Relaxed structures from a DFT study of the gas-phase reaction Mo(MeCp)(CO)2(NO) + SiH(OSiH3)3 → MoH(CO)2(NO) + Si(OSiH3)3(cyclo[C(CH3)CHCHCHCH]); second reactant: a molecular model of a hydride, surface modeled: silica

They can include metastable forms and fragments. Learned potentials proposed many of the starting structures.

A free molecule (6 C, 16 H, 3 O and 4 Si atoms, singlet), relaxed in ωB97X-D3(BJ):
29
pbc="F F F"
C 2.102 0.64 1.319
H 2.988 1.283 1.201
H 1.582 0.935 2.243
H 2.443 -0.4 1.441
C 1.179 0.777 0.101
Si -0.313 -0.344 0.323
O -1.346 -0.276 -0.925
Si -2.322 0.77 -1.729
H -3.592 0.06 -2.027
H -1.688 1.183 -3.003
H -2.614 1.965 -0.898
O 0.178 -1.894 0.472
Si 0.024 -3.229 -0.477
H 0.798 -4.321 0.162
H -1.401 -3.627 -0.588
H 0.569 -2.961 -1.832
O -1.068 0.073 1.706
Si -1.478 -0.746 3.072
H -0.257 -1.119 3.831
H -2.24 -1.976 2.735
H -2.321 0.15 3.9
C 1.74 0.387 -1.231
H 2.28 -0.545 -1.412
C 1.418 1.334 -2.149
H 1.645 1.299 -3.217
C 0.698 2.416 -1.483
H 0.312 3.309 -1.98
C 0.583 2.125 -0.161
H 0.101 2.732 0.608

The reactants' complex (8 C, 17 H, 1 Mo, 1 N, 6 O and 4 Si atoms, singlet), relaxed in ωB97X-D3(BJ):
37
pbc="F F F"
Mo 1.88 0.124 -1.239
C 1.654 2.077 1.593
H 2.097 1.254 2.171
H 0.561 2.012 1.679
H 1.98 3.026 2.048
C 2.076 2.025 0.152
C 3.382 1.699 -0.337
H 4.231 1.399 0.277
C 3.386 1.858 -1.75
H 4.24 1.694 -2.407
C 2.086 2.271 -2.156
H 1.771 2.502 -3.172
C 1.278 2.366 -0.975
H 0.234 2.675 -0.935
C 0.097 -0.304 -2.021
O -0.941 -0.492 -2.47
C 2.734 -1.066 -2.594
O 3.254 -1.736 -3.364
N 1.815 -1.21 -0.054
O 1.803 -2.053 0.759
Si -2.819 1.422 -0.281
H -2.227 2.218 -1.385
H -3.666 0.337 -0.835
H -3.648 2.314 0.568
O -1.589 0.798 0.616
Si -1.363 -0.603 1.416
H -0.114 -0.506 2.177
O -2.609 -0.835 2.445
Si -3.862 -1.896 2.518
H -4.887 -1.548 1.501
H -4.456 -1.815 3.873
H -3.379 -3.279 2.266
O -1.348 -1.821 0.349
Si -0.982 -3.377 -0.017
H -2.227 -4.043 -0.478
H -0.46 -4.088 1.175
H 0.015 -3.399 -1.114

The products' complex (8 C, 17 H, 1 Mo, 1 N, 6 O and 4 Si atoms, singlet), relaxed in ωB97X-D3(BJ):
37
pbc="F F F"
Mo 0.607 0.283 -2.308
C 1.746 1.489 1.672
H 2.087 0.703 2.365
H 1.136 2.196 2.254
H 2.632 2.019 1.287
C 0.937 0.881 0.504
C 1.831 0.057 -0.435
H 2.258 -0.904 -0.144
C 2.505 0.961 -1.315
H 3.459 0.822 -1.821
C 1.687 2.152 -1.357
H 1.871 3.018 -1.997
C 0.585 1.968 -0.525
H -0.199 2.713 -0.378
C -1.404 0.372 -2.729
O -2.536 0.363 -2.834
C 1.207 1.267 -4.049
O 1.497 1.731 -5.047
N 0.991 -1.274 -3.101
O 1.312 -2.288 -3.566
Si -0.441 -2.919 -0.037
H -0.69 -4.154 0.749
H 0.867 -3.044 -0.721
H -1.526 -2.757 -1.036
O -0.424 -1.679 1.04
Si -0.546 -0.057 1.169
H -0.449 -0.523 -1.207
O -1.943 0.499 0.531
Si -3.527 0.093 0.662
H -4.328 1.153 0.003
H -3.777 -1.21 -0.006
H -3.919 -0.014 2.092
O -0.638 0.206 2.784
Si -0.703 -0.807 4.072
H -1.847 -1.748 3.952
H -0.874 0.021 5.291
H 0.557 -1.588 4.186
